compound & case & functional & mean Sn–O(carbonyl) bond length [Å] & average Sn–O(hydroxide) bond length [Å] & average tin–water bond length [Å] & number of solute–outer water hydrogen bonds with the solute as donor & total number of HBs accepted from the outer solvating waters \\
\hline
uncharged aqueous species [Sn(C5H7O2)(OH)(H2O)] & seesaw, singlet, ligand bound by 2 carbonyl O; ligand, in any protonation state: acetylacetonate & B3LYP-D4/C-PCM with 12 explicit outer waters & 2.266 & 2.092 & 2.761 & 3 & 5 \\